First-principles data

Y3Ge5 in Fdd2 | phonons alone in r²SCAN, at 300 K | r2SCAN electron mean free path at 300 K 3.1 nm
NaCu4S4 in P-3m1 | phonons alone in r²SCAN, at 300 K | r2SCAN electron mean free path at 300 K 10.1 nm